DFT results

r2SCAN predicts that a (100) slab of monoclinic Ag7In3 [C2/m, monoclinic] (14.6 Å film) (remark: doubtful) has an electronic density of states near the Fermi level (within about 0.2 eV) of 0.340 states/eV per atom.
PBEsol predicts that tetragonal NiAuZn6 [P4/mmm, tetragonal] has an electronic density of states near the Fermi level (within about 0.4 eV) of 0.285 states/eV per atom.